Simulation summary

crystal & symmetry & system & theory & calculated band gap E_g [eV] \\
\hline
Ag5Al & P-62m & (10-10) surface, 4.3 Å film & r2SCAN & 0.0 \\